First-principles data

Task: estimate the DFT-r2SCAN result for a random substitutional alloy of Y$_{2}$O$_{2.938}$Se$_{0.062}$ in Ia-3, cubic.
Answer: mixing enthalpy ΔH$_{mix}$ 26.4 meV atom⁻¹, Ω (regular solution model) 2.154 eV per shared site, crystal density 5.04 g/cm³ and departure of the cell volume from Vegard's law (positive if larger) -0.1 %

Q: What does DFT-r2SCAN give for a (100) slab of ordered W$_{0.25}$Mo$_{0.75}$ in P4/mmm, tetragonal (top layer half a layer of Mo, then WMo)?
A: The outward relaxation of surface Mo atoms relative to the slab center is -0.23 Å.

Q: What does DFT-HSE06 give for F on O's site in Ti3O3N2 in Cmcm (site 8f at 0 0.04 0.12) (remark: further charges may be stable)?
A: The charge-state transition level (0/+) referenced to the VBM is 2.72 eV and the charge-state transition level (0/+) under the CBM is 0.01 eV.

Task: estimate the DD-RSH-CAM result for interstitial Ga (Ga$_\text{i}$) in inverse spinel magnesium gallium oxide in Imma, orthorhombic.
Answer: charge-state transition level (+/3+) referenced to the VBM 4.68 eV and charge-state transition level (+/3+) under the CBM 1.46 eV